Sn3SSeTe (Cm) by PET-OMAD-S (machine-learned potential) → formation enthalpy -0.36 eV atom⁻¹
monoclinic ordered Sn$_{0.25}$Si$_{0.25}$Ge$_{0.5}$ (Cm) by r2SCAN+D3(BJ) (remark: doubtful: it includes the strain energy of another functional's geometry) → formation enthalpy 0.09 eV atom⁻¹
tetragonal NaAs (P4/mmm) by LDA+SOC (remark: doubtful: it includes the strain energy of another functional's geometry) → formation enthalpy -0.26 eV atom⁻¹; vs lab value: NaAs (P212121): formation enthalpy = -96.2 kJ/mol (single crystal, 298.15 K)
orthorhombic Co$_{3}$IrSi$_{8}$ (Cmmm) by BLYP (remark: doubtful: it includes the strain energy of another functional's geometry) → formation enthalpy -0.16 eV atom⁻¹
Ge5Si3 (R3m) by PET-OMat-S (machine-learned potential) → formation enthalpy 0.02 eV atom⁻¹
tetragonal YSc$_{2}$GaN$_{4}$ (I-4m2) by PBEsol → formation enthalpy -1.43 eV atom⁻¹
monoclinic Pt$_{4}$S$_{3}$Se$_{3}$Te$_{2}$ (Pm) by PET-OMat-S (machine-learned potential) (remark: doubtful: it includes the strain energy of another functional's geometry) → formation enthalpy -0.34 eV atom⁻¹
tetragonal La$_{2}$NiInSb$_{4}$ (P-4m2) by PBEsol → formation enthalpy -0.66 eV atom⁻¹